Calculated properties

Q: What does DFT (r2SCAN) give for Cs2CuVTe4 (Pca21)?
A: The net magnetic moment μ is 0.00 μB/atom.

Q: What does DFT (r2SCAN) give for hexagonal NaHg7 (P-6m2, no. 187)?
A: The net magnetic moment μ is 0.00 μB/atom.

Task: estimate the r2SCAN+rVV10 result for HfOS (P63mc).
Answer: net magnetic moment μ 0.00 μB/atom

Q: What does DFT (r2SCAN) give for orthorhombic LiIr3O8 (Cmmm, no. 65)?
A: The net magnetic moment μ is 0.00 μB/atom.

Q: What does r2SCAN+rVV10 give for AlTiN2 (P4/nmm)?
A: The net magnetic moment μ is 0.00 μB/atom.

Task: estimate the DFT (PBEsol) result for trigonal Mg6Si4C4O7 (P-3m1, no. 164).
Answer: net magnetic moment μ 0.00 μB/atom

Q: What does DFT (r2SCAN) give for AuSi2Sb3 (Cc)?
A: The net magnetic moment μ is 0.00 μB/atom.

Q: What does DFT (r2SCAN) give for MgBeSiO(BO3)2 (R3)?
A: The net magnetic moment μ is 0.00 μB/atom.

Q: What does hybrid DFT (HSE06) give for rhombohedral NaLaZr2N4 (R-3m, no. 166)?
A: The net magnetic moment μ is 0.00 μB/atom.

Task: estimate the DFT (r2SCAN) result for tetragonal SnP (I4/mmm, no. 139).
Answer: net magnetic moment μ 0.00 μB/atom

Q: What does hybrid DFT (HSE06) give for orthorhombic BeGa2O4 (Pnma, no. 62)?
A: The net magnetic moment μ is 0.00 μB/atom.

Task: estimate the DFT (r2SCAN) result for Ba15SrBi8Al8O48 (R3m).
Answer: net magnetic moment μ 0.00 μB/atom

Task: estimate the hybrid DFT (HSE06) result for trigonal SrSnTeO6 (P312, no. 149).
Answer: net magnetic moment μ 0.00 μB/atom

Q: What does r2SCAN+rVV10 give for Tl2ReO3F3 (P3m1)?
A: The net magnetic moment μ is 0.00 μB/atom.

Q: What does DFT (r2SCAN) give for Mn2NTe (P4/nmm)?
A: The net magnetic moment μ is 0.47 μB/atom.

Q: What does DFT (r2SCAN) give for rhombohedral Ca2Y2TeSe3 (R-3m, no. 166)?
A: The net magnetic moment μ is 0.00 μB/atom.